Calculated properties

| Crystal | Space group | System | Theory | Lattice strain perpendicular to the (10$\bar{1}$0) planes [%] |
|---|---|---|---|---|
| CoNiSi$_4$ | R$\bar{3}$m | -2% biaxial strain in the (10-10) plane | DFT-PBEsol | 1.712 |